Computed values

crystal; symmetry; case; method; remark; surface formation energy [J m⁻²]
Ba2ZnAl; R3m; (11-20) surface, 6.7 Å film; PBEsol; -; 0.55
La5In3; I4/mcm; (100) surface, 12.7 Å film; vdW-DF-C09; doubtful: it includes the strain energy of another functional's geometry; 1.19
Mn3Pt; Pm-3m; (311) surface, 6.5 Å film; MACE-MPA-0 (machine-learned potential); -; 2.03
orthorhombic CsHg₂GaTe₄ (001) surface; I222; d_slab = 4.7 Å; r²SCAN; -; 0.12
tetragonal B₃N₂P (100) surface; I4̄m2; d_slab = 8.3 Å; PET-OMAD-S (machine-learned potential); -; 1.25
YCo2Zn; R3m; (11-20) surface, 4.0 Å film; r²SCAN; doubtful: it includes the strain energy of another functional's geometry; 1.71
tetragonal ordered In₀.₈Ga₀.₂As (100) surface; I4̄; d_slab = 14.2 Å; PET-MAD-S 1.6 (machine-learned potential); -; 0.92
hexagonal Sc₂Co₃Ga (101̄0) surface; P6₃/mmc; d_slab = 12.9 Å; HISS; doubtful: it includes the strain energy of another functional's geometry; 1.58
UPb2; Cmmm; (100) surface, 6.7 Å film; HSE06; doubtful: it includes the strain energy of another functional's geometry; 1.16
cubic Ca₃Ni₄In₄ (001) surface; I4̄3m; d_slab = 7.7 Å; PET-OMat-S (machine-learned potential); -; 1.01
tetragonal SnS (100) surface; P4/nmm; d_slab = 10.4 Å; r2SCAN-L; -; 0.25
tetragonal VW (101) surface; P4/nmm; d_slab = 8.2 Å; LDA; doubtful: it includes the strain energy of another functional's geometry; 3.50
NiCu2Sn4; C2/m; (001) surface, 10.3 Å film; LDA; doubtful: it includes the strain energy of another functional's geometry; 1.04
tetragonal Ba₄In₂O (001) surface; I4₁/amd; d_slab = 7.6 Å; PBEsol; -; 0.47
tetragonal Zn₂In₃ (100) surface; P4/mbm; d_slab = 10.8 Å; LDA; -; 0.83
orthorhombic Ti₂NbMo₃ (010) surface; Amm2; d_slab = 8.7 Å; HSE06; doubtful: it includes the strain energy of another functional's geometry; 2.62